DFT results

TaRh$_2$B$_2$ in P3$_1$, #144 / DFT-PBEsol / magnetic moment per atom 0.00 Bohr magnetons per atom
Sc$_2$WO$_6$ in P2$_1$2$_1$2$_1$, #19 / an optimally tuned hybrid with spin-orbit coupling / calculated energy gap 5.00 eV